Simulation summary

DFT (LDA) gives Zn-substituted perovskite SrHfO$_{3}$ (1 Zn on Sr sites per 8 formula units) (at zero stress, Pm phase, pseudocubic a ≤ b ≤ c) (remark: the same calculation in PBEsol on the r2SCAN+rVV10 structure missed its lab check) an optical dielectric constant ε$_{opt}$ (E ∥ a) of 4.54, a clamped-ion permittivity along the b axis of 4.46 and an optical dielectric constant along the c axis of 4.44.
optB88-vdW on rev-vdW-DF2 geometries predicts that an ordered monolayer of the phosphonic acid C12H27O3P (R-PO(OH)2 → RPO3H* + H*, R = dodecyl, H* on a surface anion) on bare tetragonal SrTiO3(001), TiO2-ended (coverage 3.3 molecules nm⁻², 1 per surface cell) (remark: not checked against measurements) has a monolayer formation energy per molecule from the uncoated substrate and the vapor (negative values favorable) of -4.61 eV.
DFT-r2SCAN predicts that a vacant O site paired with substitutional Li on the Ga site in β-Ga$_{2}$O$_{3}$ (charge -2, on the O site with 3 Ga at 1.84 to 1.94 Å and the Ga site with 6 O at 1.94 to 2.07 Å, atom: O with 2 Ga at 1.79 to 1.87 Å and 1 Li at 1.96 Å, 2.0 Å from the defect) (remark: the vacancy's electrons may be shared out unevenly) has a QTAIM atomic charge of O in the ground state of -1.32 e and a change in O Bader charge relative to the perfect crystal of -0.02 e.
ωB97M-V/SMD//B3LYP-D4 with no outer waters gives aqueous [Sn(CH2N5)(OH)(H2O)2] (distorted seesaw, singlet, ligand bound by 1 ring N; ligand, in any protonation state: 5-aminotetrazolate) a q$_{IAO}$(Sn) of 1.08 e, an intrinsic atomic orbital charge on the 5-aminotetrazolate ligand of -0.66 e, a q$_{IAO}$(OH ligand) of -0.59 e, a mean IAO charge of the aqua ligands of 0.08 e and an IAO partial charge of the most positively charged hydrogen atom of 0.424 e.
BEEF-vdW on rev-vdW-DF2 geometries predicts that an ordered monolayer of the amine C4H11N (R-NH2 → RNH2*, R = butyl) on bare Rh(111) (remark: not checked against measurements; a small difference, which magnifies errors) has a ΔE$_{rxn}$ per additional molecule for a coverage change from 4.02 to 4.60 nm⁻² (exothermic if negative) of -1.0 eV and a ΔE$_{rxn}$ per additional molecule for a coverage change from 4.60 to 5.36 nm⁻² (exothermic if negative) of -0.3 eV.
r2SCAN+rVV10//rev-vdW-DF2 gives the reaction Ni(Me-amd)* + H* → Ni* + HMe-amd* on Ni/Si-terminated NiSi(010) (axes b < a < c) (HMe-amd: N,N'-dimethylacetamidine, Me-amd: N,N'-dimethylacetamidinate) (remark: the same calculation in rev-vdW-DF2 missed its lab check; the saddle is only one stage's, and another may be higher; DFT didn't follow the whole path) an activation energy E$_{a}$ (reference: reactants adsorbed separately) of 1.42 eV.
r2SCAN + Kubo-Greenwood on PBEsol geometries gives antisite disorder in CoSi2 [Fm-3m] (long-range order parameter 0.89, where 1 is ordered and 0 random, begun with parallel moments, atoms at rest, averaged over directions, two spin channels in parallel) (remark: not checked against measurements; spin mixing could raise it; this functional tends to overestimate metals' moments) a ρ$_{0}$ of 76.5 micro-ohm cm.
DLPNO-CCSD(T)/CBS//B3LYP-D4 plus ωB97M-V/SMD solvation gives Si(OH)(CH$_{3}$)(OSiH$_{3}$)$_{2}$ + NH$_{2}$OH → CH$_{4}$ + Si(OH)(ONH$_{2}$)(OSiH$_{3}$)$_{2}$ (in water) (1 M undissociated species in pure water, implicit solvent only) (remark: checked against only a few measurements) a Gibbs free energy of reaction at 25 °C of -86.4 kJ mol⁻¹.